Formula & Space group & System & Functional & Result \\
\hline
Y$_{2}$Ni$_{2}$Sn(1 1 2) slab & Immm, #71 & non-spin-polarized & r2SCAN meta-GGA & surface energy 1.14 J/m² \\
MgPdAl & Pnma, #62 & - & r2SCAN meta-GGA & bulk modulus 92 GPa \\
Fe3Co4Ga & P4/mmm & - & r2SCAN meta-GGA & bulk modulus 205 GPa \\
DyOCl & P4/nmm, #129 & - & r2SCAN+rVV10 & volume 16.5 Å³ per atom \\